First-principles data

| crystal | space group | system | theory | result | measured |
|---|---|---|---|---|---|
| 2H-SiC | P63mc | (10-10) surface, 10.7 Å film, hydrogen-capped | DFT (PBEsol) | E_vac − E_CBM 2.4 eV | - |
| Ti2Mo2CN | I-4m2 | - | PET-OMAD-S (machine-learned potential) | softest optical mode frequency at q = 0 (negative if unstable) 133.4 cm^-1 | - |
| Si₃CGe₂ | P3m1 | neutral interstitial carbon (Cᵢ), relative to the pure elements, supercell of 24 atoms | SevenNet-l3i5 (machine-learned potential) | ΔEf 0.8 eV | - |
| galena (lead monosulfide) | Fm-3m | (001)-oriented surface, t_film = 9.0 Å | DFT (r2SCAN) | E_vac − E_CBM 3.3 eV | PbS (Fm-3m): electron affinity 4.6 eV (300 K) |
| Ti4NiAl11 | P4mm | Si substituting for Al (site 3 of 7), 9.09% Si | DFT (PBEsol) | DOS near EF (about ±0.4 eV) 0.490 states/eV per atom; net spin magnetization integrated over the cell 0.003 μ_B; maximum local spin moment 0.001 μ_B | - |
| MoVS2Se2 | P-6m2 | Cl substituting for S, 1 in 8 | PBE+D3(BJ) | net spin magnetization integrated over the cell 0.002 μ_B; maximum local spin moment 0.000 μ_B | - |
| TaWN2 | Pmm2 | neutral Ta vacancy, 32-atom cell, from the pure elements | DFT (r2SCAN) | ΔEf -0.4 eV | - |
| ZrInN2 | P4/mmm | - | DFT (r2SCAN) | DOS near EF (about ±0.4 eV) 0.284 states/eV per atom; excess enthalpy over a mechanical mixture of Fm-3m InN and Fm-3m ZrN 176.2 meV atom⁻¹ | - |
| iron cobalt boride (Fe₃CoB₂) | Fmm2 | - | DFT (r2SCAN) | magnetization M 1.3 μB/atom | - |
| gallium aluminum nitride (Ga₅AlN₆) | R3 | oxygen dopant on a nitrogen site (O_N) (site 4 of 4), 8.33% O substitution | DFT (PBE) | calculated largest gap near EF 1.551 eV; calculated HOMO-LUMO energy gap ΔEHL 0.000 eV | - |
| 4H-metallic silver | - | neutral single vacancy (V_Ag) (site 1 of 2), relative to the pure elements, supercell of 36 atoms | SCC-DFTB (tight binding) | ΔEf 1.3 eV | - |
| 2H-tantalum disulphide | - | freestanding sheet, layer count 1 | DFT (r2SCAN) | DOS near EF (about ±0.2 eV) 0.725 states/eV per atom | - |